Within SevenNet-l3i5 (machine-learned potential), BaPd2Si in R-3m is found to have a Voigt–Reuss–Hill shear modulus of 20.19 GPa, an E_VRH of 55.72 GPa, an elastic stiffness constant C11 of 122.9 GPa, an elastic stiffness constant C12 of 74.82 GPa, an elastic stiffness constant C13 of 54.47 GPa and an elastic stiffness constant C33 of 94.80 GPa. Within PET-OMAD-S (machine-learned potential), GaInSb2 in P3m1 is found to have a Voigt–Reuss–Hill shear modulus of 21.16 GPa, an E_VRH of 54.66 GPa, an elastic stiffness constant C11 of 71.48 GPa, an elastic stiffness constant C12 of 31.98 GPa, an elastic stiffness constant C13 of 24.29 GPa and an elastic stiffness constant C33 of 89.88 GPa.